Compound	Case	Method	Remark	Result
rearranged form of amorphous SiO2 with F	one impact of a neutral 25 eV Ar atom, incident along the normal, aimed at a point 0.1 Å from the middle of the widest gap between the top atoms, on a line that passes 1.84 Å from F 0.5 Å below the top and 1.56 Å from O 1.2 Å below the top, slab at 0 K, depths below the host's highest atom, negative above it	r²SCAN molecular dynamics	one trajectory, not a mean; a learned potential made the glass	projectile depth after 482.4 fs -2.25 Å
clean W(110)	one impact of a neutral 5 eV F atom, θi = 0° from the normal, aim point 0.1 Å off the topmost W, impact parameter b = 0.10 Å (top W) and 1.48 Å (W, 2.1 Å deep), T_slab = 0 K, depth = 0 at the topmost host atom, positive downward	r²SCAN molecular dynamics	one trajectory, not a mean	projectile depth after 41.4 fs -2.85 Å
clean Pt(111)	one impact of a neutral 6.8 eV Xe atom, incident axis tilted 30° from the surface normal, two top-layer Pt atoms 1.91 and 0.58 Å off axis, slab T = 0 K, depth from the top host atom (+ below, − above)	r²SCAN molecular dynamics	one trajectory, not a mean	projectile depth after 161.7 fs -2.07 Å; projectile depth after 197.7 fs -2.63 Å; projectile depth after 233.7 fs -3.20 Å; projectile depth after 269.7 fs -3.77 Å; projectile depth after 305.7 fs -4.33 Å
graphite cut parallel to the (0001) plane	one impact of a neutral 42 eV Ar atom, θ = 0° from the surface normal, impact parameters b1 = 0.70 Å and b2 = 0.72 Å (both top-layer C), T_slab = 0 K, depth = 0 at the topmost host atom, negative above	r²SCAN molecular dynamics	one trajectory, not a mean	projectile depth after 0.9 fs -3.32 Å; projectile depth after 5.5 fs -2.67 Å; projectile depth after 10.1 fs -2.02 Å; projectile depth after 15.1 fs -1.38 Å; projectile depth after 18.7 fs -1.01 Å; projectile depth after 23.3 fs -0.69 Å
dimerized Si(100) (2×1) with a single F chemisorbed on every dimer atom	one impact of a neutral 25 eV Ar atom, incident along the normal, aimed at a point 0.1 Å from the highest atom, which is F, on a line that passes 0.11 Å from F 1.5 Å above the top and 0.60 Å from Si at the top, slab at 0 K, depths below the host's highest atom, negative above it	r²SCAN molecular dynamics	one trajectory, not a mean	projectile depth after 88.1 fs -1.86 Å; projectile depth after 129.5 fs -1.54 Å; projectile depth after 213.5 fs -1.41 Å; projectile depth after 294.3 fs -2.07 Å; projectile depth after 387.3 fs -3.48 Å; projectile depth after 441.3 fs -4.54 Å